According to r2SCAN+U+rVV10, Fe$_{2}$ZrI$_{8}$ (C2/m) has a hole eff. mass (b direction) of 1.3 m_e, a hole effective mass along the a axis of 1.7 m_e and a hole effective mass m$_{h}$* normal to the (001) plane of 37 m_e.
At the r2SCAN meta-GGA level, Li$_{4}$RaN$_{2}$ (I4$_{1}$/amd) shows a m* of holes parallel to the (001) plane of 4.0 m_e and a hole effective mass along [001] of 1.4 m_e.
According to r2SCAN+U, Mo$_{9}$O$_{26}$ (P2/c) has a hole effective mass along [001] of 0.10 m_e and a m$_{h}$* (⊥ bc plane) of 7.3 m_e.
At the r2SCAN+rVV10 level, Pb(XeF$_{2}$)$_{3}$(PF$_{6}$)$_{2}$ (C2/m) shows a hole eff. mass (b direction) of 2.2 m_e, a hole effective mass m$_{h}$* at 3° from the (100) normal of 2.8 m_e and a hole effective mass at 3° from the c axis of 6.8 m_e.
At the r2SCAN+rVV10 level, C$_{12}$H$_{16}$MoO$_{7}$P (P$\bar{1}$) shows a hole effective mass m$_{h}$* at 12° from [100] of 17 m_e.
According to r2SCAN+U, SrCaMn(PO$_{4}$)$_{2}$ (P$\bar{1}$) has a hole effective mass at 8° from the b axis of 33 m_e.
At the r2SCAN meta-GGA level, CsRhF$_{4}$ (P$\bar{1}$) shows a hole effective mass m$_{h}$* at 10° to the [1$\bar{1}$$\bar{1}$] axis of 18 m_e and a hole effective mass m$_{h}$* at 17° to the [111] axis of 20 m_e.
At the r2SCAN meta-GGA level, InPaGe$_{2}$O$_{8}$ (I$\bar{4}$m2) shows a m* of holes parallel to the (001) plane of 2.2 m_e and a hole effective mass along [001] of 3.7 m_e.
According to r2SCAN meta-GGA, Rb5Tl3O (Cmcm) has a hole effective mass along [001] of 0.34 m_e, a hole eff. mass (b direction) of 2.4 m_e and a hole effective mass along the a axis of 7.8 m_e.
According to r2SCAN+rVV10, SmYO$_{2}$Br$_{2}$ (P4mm) has a m* of holes parallel to the (001) plane of 2.2 m_e and a hole effective mass along [001] of 1.4 m_e.
According to r2SCAN meta-GGA, BiMgO(AsO$_{4}$) (P$\bar{1}$) has a hole effective mass at 18° from the b axis of 0.96 m_e, a hole effective mass m$_{h}$* at 13° to the [1$\bar{1}$$\bar{1}$] axis of 2.5 m_e and a hole effective mass m$_{h}$* at 22° to the [111] axis of 4.1 m_e.
At the r2SCAN+rVV10 level, BiN$_{2}$F$_{5}$ (Immm) shows a hole eff. mass (b direction) of 3.8 m_e.
At the r2SCAN meta-GGA level, VSe (P6$_{3}$/mmc) shows a m* of holes parallel to the (001) plane of 2.3 m_e and a hole effective mass along [001] of 4.1 m_e.
According to r2SCAN+U+rVV10, Tl$_{2}$CuCoO$_{4}$ (Fddd) has a hole effective mass along [001] of 0.67 m_e, a hole eff. mass (b direction) of 1.7 m_e and a hole effective mass along the a axis of 5.9 m_e.
According to r2SCAN meta-GGA, rhombohedral HoOF has a m* of holes parallel to the (001) plane of 1.9 m_e.
At the r2SCAN+rVV10 level, RbCuS (Pnma) shows a hole eff. mass (b direction) of 0.35 m_e.
At the r2SCAN meta-GGA level, CuTi2O5 (C2/c) shows a hole eff. mass (b direction) of 2.3 m_e, a hole effective mass m$_{h}$* at 4° from the (100) normal of 3.4 m_e and a hole effective mass at 4° from the c axis of 9.8 m_e.
At the r2SCAN+U level, CoSnTeO$_{6}$ (P$\bar{3}$1c) shows a m* of holes parallel to the (001) plane of 5.7 m_e and a hole effective mass along [001] of 14 m_e.
At the r2SCAN+rVV10 level, Tl3UBr2Cl6 (C2/m) shows a hole effective mass m$_{h}$* at 16° to the [101] axis of 0.77 m_e, a hole eff. mass (b direction) of 4.2 m_e and a hole effective mass at 35° from the c axis of 7.8 m_e.
At the r2SCAN meta-GGA level, KTlZrF$_{6}$ (P$\bar{3}$1c) shows a m* of holes parallel to the (001) plane of 2.0 m_e and a hole effective mass along [001] of 1.6 m_e.
At the r2SCAN meta-GGA level, LiTl$_{2}$SbO$_{6}$ (R3) shows a m* of holes parallel to the (001) plane of 2.8 m_e and a hole effective mass along [001] of 6.2 m_e.
According to r2SCAN+rVV10, C$_{2}$H$_{3}$Cl$_{3}$ (Pnma) has a hole effective mass along [001] of 1.7 m_e, a hole eff. mass (b direction) of 4.9 m_e and a hole effective mass along the a axis of 15 m_e.
According to r2SCAN meta-GGA, Cs2RhU3O12 (#166) has a m* of holes parallel to the (001) plane of 2.8 m_e and a hole effective mass along [001] of 10 m_e.
At the r2SCAN+rVV10 level, C$_{12}$H$_{13}$FO$_{4}$ (P2$_{1}$) shows a hole eff. mass (b direction) of 3.3 m_e.